Calculations on a vacuum-separated HfO2 (001) slab containing 6 cation planes and constructed from the tetragonal structure (space group P42/nmc) (2 adsorbed H2O per face per 25 Å² surface unit cell, indices based on a 3.6 × 3.6 × 5.2 Å unit cell) with LDA on r2SCAN+rVV10 geometries (remark: not checked against measurements; the film left that phase as it relaxed, and what it became depends on the search) yield an excess energy per surface area (mean of both faces, relative to the crystal and free H2O at 0 K) of -0.867 J/m² and an energy relative to the bulk monoclinic (P21/c) phase and free H2O at 0 K of -114.7 meV per cation. Calculations on a free-standing (0001) film of 6 cation layers cut from wurtzite (P63mc) GaN (2×2 cell, with 4 × (OH⁻ added on the positive face and H⁺ added on the negative face) per 35 Å² cell) with PBEsol on r2SCAN+rVV10 geometries (remark: not checked against measurements; the relaxation didn't fully converge; unsure, as the film's gap is nearly or fully closed in r2SCAN+rVV10; includes the effect of the field from its faces' net charge) yield an excess energy per surface area (mean of both faces, relative to the crystal and free H2O at 0 K) of 0.192 J/m², an energy relative to the bulk wurtzite (P63mc) phase and free H2O at 0 K of 35.0 meV per cation and an energy change from the bare film (per pair of charges put on the faces, taking up H2O, negative if favorable) of -3.172 eV. Calculations on a free-standing Hf0.5Zr0.5O2 slab (parent phase: polar orthorhombic Pca21, orientation: (001), cation layers: 8) (polar along c, alternating Hf/Zr cation planes, lateral lattice relaxed (areas as cut), bare surfaces named after the polarization direction as cut) with r2SCAN on r2SCAN+rVV10 geometries (remark: not checked against measurements; the film left that phase as it relaxed, and what it became depends on the search) yield an excess energy per surface area (mean of both faces, relative to the crystal) of 1.315 J/m² and an energy relative to the bulk monoclinic (P21/c) phase of 326.7 meV per cation. With r2SCAN+rVV10, we obtain for free-standing wz-ZnO(0001) (bulk space group P6_3mc, thickness of 6 cation layers) ((2×2) cell, Cl⁻(ads) on the + face, H⁺(ads) on the − face, 4 of each per 36 Å²) (remark: not checked against measurements; includes the effect of the field from its faces' net charge) an excess energy per surface area (mean of both faces, relative to the crystal and free HCl at 0 K) of 0.543 J/m² and an energy relative to the bulk wurtzite (P63mc) phase and free HCl at 0 K of 102.2 meV per cation. With one-shot HSE06 on r2SCAN+rVV10 orbitals and geometries, we obtain for a free-standing ZrO2 slab (parent phase: polar orthorhombic Pca21, orientation: (001), cation layers: 5) (bulk polarization along c, pristine surfaces, named by the polarization of the unrelaxed slab) (remark: not checked against measurements; the film left that phase as it relaxed, and what it became depends on the search) an excess energy per surface area (mean of both faces, relative to the crystal) of 1.378 J/m² and an energy relative to the bulk monoclinic (P21/c) phase of 521.4 meV per cation.